With PBEsol on r2SCAN geometries, we obtain for interstitial vanadium diffusion in Ti3SiC2 (P6_3/mmc) a magnetic moment of V in the lowest-energy state of 0 Bohr magnetons.